Calculated properties

Compound, Space group, Method, Result, experiment
Na8 S9 Sb2, "P-3m1, no. 164", r²SCAN, ΔE_f -0.93 eV per atom, -
Nb3Ru, P4/mmm, r²SCAN, density 9.44 g/cc; energy relative to competing phases -23 meV atom⁻¹; atomisation energy per atom 6.65 eV per atom; total density of states (TDOS) at E_F 0.47 per eV per atom, -
Pd2 Sb1, "P6_3/mmc, no. 194", r²SCAN, ΔE_f -0.35 eV per atom, -
RhIrAl2, P4/mmm, GGA-PBEsol, ρ(300 K) 5.3 μΩ·cm, -
KI3Cl2, P2/c, r2SCAN+rVV10, static k value 14.9, -
O3 Rb1 Te1, "R3m, no. 160", r²SCAN, total magnetic moment per atom 0.00 Bohr magnetons per atom, -
tetragonal bismuth(III) oxychloride, -, r2SCAN+D4, ΔE_f -1.48 eV per atom, formation enthalpy -369 kJ/mol (tetragonal)
Ac2 Cd1 O4, "Cmce, no. 64", r²SCAN, ΔE_f -2.81 eV per atom, -
niobium(II) sulfide, "P-6m2, no. 187", r²SCAN, ΔE_f -1.07 eV per atom, -
Pb1 Te4 Y2, "P2/m, no. 10", r2SCAN+rVV10, calculated smallest valence-to-conduction band separation at the same k-point 1.40 eV, -
K2PdP2, Cmcm, r2SCAN+rVV10, density 3.18 g/cc; energy relative to competing phases -64 meV atom⁻¹; atomisation energy per atom 3.30 eV per atom, "density 3.142 g/cm³ (K2PdAs2 type, X-ray)"
rhombohedral lanthanum aluminium oxide, "R-3c, no. 167", LDA, absorption length at 30.4 nm (TDDFT) 22.3 nm; absorption length at 58.4 nm (TDDFT) 6.8 nm; TDDFT reflectance at 30.4 nm 2.03 %; TDDFT reflectance at 58.4 nm 9.9 %, -